First-principles data

Σ9(221)[1-10] STGB in CsCl-type NiAl with Ru substituted for Al, solute coverage 4.06 atoms/nm²
functional: r²SCAN
remark: a lower structure may exist
shortest Ru-Ni distance: 2.51 Å
shortest Ru-Al distance: 2.51 Å
Bader charge of the Ru solute: -1.48 e
expansion normal to the boundary, relative to the clean one: -0.15 Å